ReV3 (Fm-3m), element: N
functional: r²SCAN
mean binding energy of N in the voids: 1.18 eV per atom
swelling on filling with N: 66.2 %
N atoms taken up per formula unit: 4
energy above rivals once filled with N: 290 meV per atom
size of the change of volume for each N atom added: 8.9 Å³